Computed values

Crystal & Symmetry & Case & Theory & Theoretical energy gap [eV] \\
\hline
TaMoFe4 & - & (10-10) film, about 8 Å thick, with Ru for the outermost Fe & DFT-PBEsol & 0.00 \\
monoclinic BaCaPbSrTe$_4$ & P2/m & - & r2SCANh & 2.68 \\